crystal, symmetry, system, measured, theory, remark, result
Ni₆Se₇Te, Cm, -, -, r2SCAN+rVV10, -, ρ_calc 6.933 g/cc; avg. NN distance rNN 2.340 Å; unit cell dimension a 22.46 Å; unit-cell parameter b 3.576 Å; lattice parameter c 6.179 Å; β (conventional cell) 94.80 deg
ScMo2AlIn3, Cmmm, Cmmm order with 50% unlike pairs, -, r2SCAN meta-GGA, -, ρ_calc 7.543 g/cc; avg. NN distance rNN 2.801 Å; unit cell dimension a 5.531 Å; unit-cell parameter b 9.723 Å; lattice parameter c 9.960 Å
Al₂CaPt, Cmcm, -, -, DFT (PBEsol), -, ρ_calc 6.183 g/cc; avg. NN distance rNN 2.625 Å; unit cell dimension a 4.181 Å; unit-cell parameter b 10.31 Å; lattice parameter c 7.205 Å; avg. NN distance at the Ca site (15 neighbors) 3.298 Å
NiSi₃Zr₂, P6₃/mmc, -, -, r2SCAN meta-GGA, -, ρ_calc 6.172 g/cc; avg. NN distance rNN 2.605 Å; unit cell dimension a 5.058 Å; lattice parameter c 7.902 Å; avg. NN distance at the Ni site (6 neighbors) 2.461 Å
Nb3Ni4, I4/mmm, -, -, r2SCAN meta-GGA, -, ρ_calc 8.838 g/cc; avg. NN distance rNN 2.583 Å; unit cell dimension a 3.156 Å; lattice parameter c 19.38 Å; average distance from the Nb site to the atoms in its nearest-neighbour shell 2.804 Å
Al₂CuTi₂, R3m, -, -, DFT (PBEsol), -, ρ_calc 4.583 g/cc; avg. NN distance rNN 2.685 Å; unit cell dimension a 2.856 Å; avg. NN distance at the Cu site (6 neighbors) 2.634 Å
mercury dichloride, Fm3̄m, -, HgCl2 (Pnma): density 5.42 g/cm³ (specific gravity), HSE06+D3, -, ρ_calc 6.375 g/cc; avg. NN distance rNN 2.842 Å; unit cell dimension a 6.564 Å; minimum nearest-neighbour distance for Hg 2.842 Å
Fe₂MnPb₃, Cmmm, -, -, DFT (PBEsol), -, ρ_calc 11.01 g/cc; avg. NN distance rNN 2.682 Å; unit cell dimension a 4.219 Å; unit-cell parameter b 16.35 Å; lattice parameter c 3.445 Å; avg. NN distance at the Pb site (12 neighbors) 3.115 Å
TiGe3, Cmcm, -, -, r2SCAN meta-GGA, -, ρ_calc 6.582 g/cc; avg. NN distance rNN 2.559 Å; unit cell dimension a 3.742 Å; unit-cell parameter b 19.00 Å; lattice parameter c 3.771 Å; avg. NN distance at the Ti site (10 neighbors) 2.792 Å
Ge₃O₈Sn₂, C2/m, -, -, r2SCAN meta-GGA, -, ρ_calc 4.963 g/cc; avg. NN distance rNN 1.922 Å; unit-cell parameter b 5.720 Å; lattice parameter c 4.926 Å; β (conventional cell) 108.8 deg; avg. NN distance at the Sn site (5 neighbors) 2.650 Å
Co₂Mg, Fd3̄m, -, -, r2SCAN meta-GGA, -, ρ_calc 5.957 g/cc; avg. NN distance rNN 2.549 Å; unit cell dimension a 6.819 Å; avg. NN distance at the Co site (6 neighbors) 2.411 Å
Ba₃O₅Sn, P4̄3m, -, -, HSE06 hybrid DFT, -, ρ_calc 5.490 g/cc; avg. NN distance rNN 2.293 Å; unit cell dimension a 5.695 Å; avg. NN distance at the Sn site (4 neighbors) 1.946 Å
SiSb3, R-3m, -, -, r2SCAN meta-GGA, -, ρ_calc 5.690 g/cc; avg. NN distance rNN 2.658 Å; unit cell dimension a 8.232 Å; lattice parameter c 11.74 Å; avg. NN distance at the Si site (6 neighbors) 3.099 Å
Be₂Cd₃S₃Te₂, I4̄m2, -, -, DFT (PBEsol), -, ρ_calc 4.986 g/cc; avg. NN distance rNN 2.419 Å; unit cell dimension a 4.000 Å; lattice parameter c 29.42 Å; avg. NN distance at the Be site (4 neighbors) 2.339 Å
Cd₂S₂SnTe, P3̄m1, -, -, r2SCAN meta-GGA, -, ρ_calc 6.101 g/cc; avg. NN distance rNN 2.850 Å; unit cell dimension a 4.117 Å; lattice parameter c 9.923 Å; avg. NN distance at the Cd site (6 neighbors) 2.894 Å
CrMoP₂, P3̄m1, -, -, r2SCAN meta-GGA, -, ρ_calc 6.534 g/cc; avg. NN distance rNN 2.359 Å
Cd5Be2Se2Te5, R3m, -, -, r2SCAN meta-GGA, -, ρ_calc 5.463 g/cc; avg. NN distance rNN 2.619 Å; unit cell dimension a 4.362 Å; lattice parameter c 76.15 Å; avg. NN distance at the Be site (4 neighbors) 2.553 Å
O₃PbZn, R32, R32 atomic arrangement with 71% mixed pairs, -, HSE06 hybrid DFT, -, ρ_calc 8.672 g/cc; avg. NN distance rNN 2.081 Å
AsBaMn, P4/nmm, -, -, DFT (PBEsol), -, ρ_calc 5.712 g/cc; avg. NN distance rNN 2.666 Å; unit cell dimension a 3.894 Å; lattice parameter c 10.24 Å; avg. NN distance at the As site (4 neighbors) 2.405 Å
DyFe3B2, P6/mmm, -, -, DFT (PBEsol), -, ρ_calc 9.211 g/cc; avg. NN distance rNN 2.191 Å; unit cell dimension a 5.028 Å; lattice parameter c 2.895 Å; avg. NN distance at the Fe site (4 neighbors) 2.050 Å
EuNiPb₃, I4mm, -, -, DFT (PBEsol), -, ρ_calc 10.72 g/cc; avg. NN distance rNN 2.728 Å; unit cell dimension a 4.872 Å; lattice parameter c 10.86 Å; average distance from the Pb site to the atoms in its nearest-neighbour shell 2.562 Å
Cu₈In₅Ni, Amm2, -, -, r2SCAN meta-GGA, -, ρ_calc 9.063 g/cc; avg. NN distance rNN 2.653 Å; unit cell dimension a 3.676 Å; unit-cell parameter b 3.995 Å; lattice parameter c 28.47 Å; avg. NN distance at the Cu site (12 neighbors) 2.755 Å
InMgPSn, P4mm, -, -, DFT (PBEsol), -, ρ_calc 4.844 g/cc; avg. NN distance rNN 2.649 Å; unit cell dimension a 3.669 Å; lattice parameter c 7.354 Å; avg. NN distance at the P site (12 neighbors) 3.284 Å
Ga₂Ge₃Se₃Te₃, R3m, -, -, r2SCAN+rVV10, -, ρ_calc 5.933 g/cc; avg. NN distance rNN 2.680 Å; unit cell dimension a 3.906 Å; lattice parameter c 62.11 Å; avg. NN distance at the Ga site (6 neighbors) 2.688 Å
Pd2Fe3Ni2, R3m, -, -, r2SCAN meta-GGA, -, ρ_calc 9.344 g/cc; avg. NN distance rNN 2.530 Å; unit cell dimension a 2.640 Å; lattice parameter c 43.98 Å; avg. NN distance at the Fe site (12 neighbors) 2.609 Å
Al₃Co₂Mn, I4/mmm, -, -, r2SCAN meta-GGA, doubtful, ρ_calc 5.798 g/cc; avg. NN distance rNN 2.471 Å; unit cell dimension a 4.087 Å; lattice parameter c 17.40 Å; avg. NN distance at the Mn site (8 neighbors) 2.529 Å
Al₃Ni₂Ru, P4/mmm, -, -, DFT (PBEsol), -, ρ_calc 6.744 g/cc; avg. NN distance rNN 2.509 Å; unit cell dimension a 2.965 Å; lattice parameter c 8.386 Å; avg. NN distance at the Ni site (14 neighbors) 2.678 Å
Al₃Hg₂, P3̄m1, -, -, r2SCAN meta-GGA, -, ρ_calc 7.665 g/cc; avg. NN distance rNN 2.711 Å; unit cell dimension a 4.314 Å; lattice parameter c 6.480 Å; avg. NN distance at the Hg site (8 neighbors) 2.877 Å
Zr4C, Pm-3m, -, -, r2SCAN meta-GGA, -, ρ_calc 6.314 g/cc; avg. NN distance rNN 2.506 Å; unit cell dimension a 4.628 Å; avg. NN distance at the C site (6 neighbors) 2.314 Å
fcc platinum, -, -, "density 21.45 g/cm³ (pure), a = 3.923 Å (cubic, 300 K)", DFT (PBEsol), -, ρ_calc 21.63 g/cc; avg. NN distance rNN 2.767 Å; unit cell dimension a 3.913 Å; avg. NN distance at the Pt site (12 neighbors) 2.767 Å
Cd₈SeTe₇, Pmm2, -, -, r2SCAN meta-GGA, -, ρ_calc 5.644 g/cc; avg. NN distance rNN 2.794 Å; unit cell dimension a 4.604 Å; unit-cell parameter b 9.210 Å; avg. NN distance at the Cd site (4 neighbors) 2.818 Å
Cu₃PtRh₃, R3m, -, -, DFT (PBEsol), -, ρ_calc 12.66 g/cc; avg. NN distance rNN 2.599 Å; unit cell dimension a 2.658 Å; lattice parameter c 44.65 Å; avg. NN distance at the Rh site (12 neighbors) 2.639 Å